- Rb₂PtS₂(011) covered by MgO(100): r²SCAN+rVV10 with HSE06 band edges valence offset (film less substrate) -2.21 eV, conduction offset (film less substrate) 2.07 eV
- WSe₂(0001) covered by trigonal La₂O₃(0001): r²SCAN+rVV10 with HSE06 band edges valence offset (film less substrate) -1.57 eV, conduction offset (film less substrate) 2.29 eV
- La₂Pd₂O₅(110) covered by BeO(0001)A: r²SCAN+rVV10 with HSE06 band edges valence offset (film less substrate) -3.16 eV, conduction offset (film less substrate) 3.58 eV
- I4/mmm Ba4As2O(001) on P4/nmm NdOCl(001): r²SCAN+rVV10 with HSE06 band edges (remark: 4f levels left out) valence offset (film less substrate) 4.43 eV, conduction offset (film less substrate) -0.38 eV
- GaSb(110) covered by BeO(112̄0): r²SCAN+rVV10 with HSE06 band edges valence offset (film less substrate) -3.91 eV, conduction offset (film less substrate) 5.07 eV
- Ge(110) covered by AlAs(110): r²SCAN+rVV10 with dielectric-dependent hybrid r²SCAN band edges valence offset (film less substrate) -1.36 eV; vs expt.: the interface of Ge with AlAs: valence band offset 0.95 eV (in size, amorphous Ge deposited on AlAs(110), photoemission)
- NaMgAs(001) covered by SiC(100) (F4̄3m): r²SCAN+rVV10 with HSE06 band edges valence offset (film less substrate) 0.98 eV, conduction offset (film less substrate) 1.45 eV
- Si₃Ge(112) [diamond structure (110)] covered by HfSiO₄(101): r²SCAN+rVV10 with HSE06 band edges valence offset (film less substrate) -3.07 eV, conduction offset (film less substrate) 3.39 eV
- Te(101̄0) covered by t-ZrO₂(001): r²SCAN+rVV10 with HSE06 band edges valence offset (film less substrate) -3.48 eV, conduction offset (film less substrate) 1.80 eV
- Tl₂O(0001) covered by CdTe(111)B: r²SCAN+rVV10 with HSE06 band edges valence offset (film less substrate) 0.59 eV, conduction offset (film less substrate) 0.92 eV
- ZrSiO₄(100) covered by Te(101̄0): r²SCAN+rVV10 with HSE06 band edges valence offset (film less substrate) 3.46 eV, conduction offset (film less substrate) -2.61 eV
- Si₃Ge(112) [diamond structure (110)] covered by CuGaSe₂(110): HSE06 hybrid DFT (remark: not checked against measurements) valence offset (film less substrate) -0.55 eV, conduction offset (film less substrate) -0.02 eV
- InAs(100) covered by InGaSb₂(001) [zincblende (100)], fit 3: HSE06 hybrid DFT (remark: not checked against measurements) valence offset (film less substrate) 0.69 eV, conduction offset (film less substrate) 0.51 eV
- P4mm BaTiO3(100) on I4mm Pb2ZrTiO6(110) [perovskite (100)]: r²SCAN+rVV10 with HSE06 band edges valence offset (film less substrate) -0.57 eV
- CsO(010) covered by GaO₂H(100): r²SCAN+rVV10 with HSE06 band edges valence offset (film less substrate) -4.33 eV, conduction offset (film less substrate) -2.04 eV
- P3121 GeO2(10-11) on P213 RuSi(100): r²SCAN+rVV10 with HSE06 band edges valence offset (film less substrate) -3.43 eV, conduction offset (film less substrate) 1.31 eV